DFT results

[GGA-PBEsol] tetragonal Ba2Sc2Sn2O (space group I4/mmm, No. 139): R at 589 nm = 43.12 %, optical constant k at λ = 589 nm = 2.295, RI at 193 nm = 1.053, optical constant k at λ = 193 nm = 1.669, softest optical mode frequency at q = 0 (negative if unstable) = 67.00 cm⁻¹